At the SevenNet-l3i5 (machine-learned potential) level, Ir3Ni7 (C2/m) shows a softest optical mode frequency at q = 0 (negative if unstable) of 75.15 cm^-1.

According to DFT-PBEsol, Cd5SSeTe3 (R3m) has a softest optical mode frequency at q = 0 (negative if unstable) of 19.23 cm^-1.

According to EAM (force field), Pt4Au5 (I4/mmm) has a softest optical mode frequency at q = 0 (negative if unstable) of 60.21 cm^-1.

According to SevenNet-0 (machine-learned potential), MgLaIrGe2 (I-4m2) has a softest optical mode frequency at q = 0 (negative if unstable) of 46.42 cm^-1.

According to DFT-PBEsol, Hf2WTiO8 (Imm2) has a softest optical mode frequency at q = 0 (negative if unstable) of 71.38 cm^-1.

According to PET-OMat-S (machine-learned potential), Sc5Co4Ga (P4/mmm) has a softest optical mode frequency at q = 0 (negative if unstable) of 61.04 cm^-1.

At the PET-MAD-S 1.6 (machine-learned potential) level, CaVB4 (P6/mmm) shows a softest optical mode frequency at q = 0 (negative if unstable) of 236.2 cm^-1.

At the DFT-PBEsol level, Ti4SnN2O (P-6m2) shows a softest optical mode frequency at q = 0 (negative if unstable) of 87.40 cm^-1.